Calculated properties

Crystal; Symmetry; Functional; Remark; Result
Pd2Al3; P-3m1; DFT-r2SCAN; not checked against measurements; bulk ballistic conductance per unit area along [1-210] at 300 K 0.538 ×10¹⁵ S/m²
OsAl; Pm-3m; RPBE on rescaled r2SCAN geometries; not checked against measurements; bulk ballistic conductance per unit area along [1-10] at 300 K 1.33 ×10¹⁵ S/m²